Simulation summary

Calculations on TeSe3O in P1, triclinic (uniaxial [010] strain of +1.5%) with B3PW91 yield a computed smallest direct gap of 2.351 eV.

With BEEF-vdW, we obtain for Sc4AuAg2Cd in R-3m, rhombohedral a mean atomic volume of 21.0 Å^3/atom.

With HISS, we obtain for Mg4Sc6HfZr in I4/mmm, tetragonal a DOS near E_F (about ±0.4 eV) of 0.665 states/eV per atom.

Calculations on CdHgZn2Se4 in Pm, monoclinic with DFT (PBEsol) yield a mean atomic volume of 25.3 Å^3/atom.